Compound	Space group	System	Method	Remark	Result
La2ScRuO6	P4/mmm	-	SevenNet-l3i5 (machine-learned potential)	-	lowest zone-centre optic mode frequency (negative when imaginary) -105.9 cm⁻¹
ScAl₃O₆	#8	-	MACE-MPA-0 (machine-learned potential)	-	lowest zone-centre optic mode frequency (negative when imaginary) 122.9 cm⁻¹
Li₄Ag₂ZnSi	#160	-	MACE-MPA-0 (machine-learned potential)	-	lowest zone-centre optic mode frequency (negative when imaginary) 66.21 cm⁻¹
Zr₈O₁₃	#148	-	DFT-PBE	-	lowest zone-centre optic mode frequency (negative when imaginary) -77.68 cm⁻¹
MgCdZn2Te4	Pm	-	PET-OMAD-S (machine-learned potential)	-	lowest zone-centre optic mode frequency (negative when imaginary) 27.77 cm⁻¹
Fe2IrNi	P2/m	-	SevenNet-l3i5 (machine-learned potential)	not the ground state	lowest zone-centre optic mode frequency (negative when imaginary) 32.28 cm⁻¹
Sr₂TiHfO₆	#99	-	DFT (LDA)	-	lowest zone-centre optic mode frequency (negative when imaginary) -111.0 cm⁻¹
Sn₂ZnCd₃SSe₅	#156	-	PET-OMAD-S (machine-learned potential)	-	lowest zone-centre optic mode frequency (negative when imaginary) -30.83 cm⁻¹
SiSnGe₂O₈	#65	-	DFT-PBEsol	-	lowest zone-centre optic mode frequency (negative when imaginary) 147.8 cm⁻¹; mean electronic dielectric constant ε_∞ 4.239; n_∞ (orientational average) 2.059
GeSi₃	#115	-1.5% biaxial strain in the (001) plane	PET-OMat-S (machine-learned potential)	-	lowest zone-centre optic mode frequency (negative when imaginary) 126.6 cm⁻¹
antiperovskite Ni₃ZnN	-	-	PET-OMat-S (machine-learned potential)	-	lowest zone-centre optic mode frequency (negative when imaginary) 141.2 cm⁻¹
CuInSe₂	#156	+2% biaxial strain in the (0001) plane	DFT-PBEsol	-	lowest zone-centre optic mode frequency (negative when imaginary) 32.79 cm⁻¹
HoOs₂Sn₂	#139	-	MACE-MPA-0 (machine-learned potential)	-	lowest zone-centre optic mode frequency (negative when imaginary) 30.51 cm⁻¹
WSSe	-	free-standing 2D crystal	CHGNet 0.3.0 (machine-learned potential)	-	lowest zone-centre optic mode frequency (negative when imaginary) 161.8 cm⁻¹
potarite (PdHg)	-	-	DFT-PBE	-	lowest zone-centre optic mode frequency (negative when imaginary) 110.5 cm⁻¹
MoRu₂Al	#225	on the lattice of TaRu2Al	DFT-PBE	-	lowest zone-centre optic mode frequency (negative when imaginary) 118.7 cm⁻¹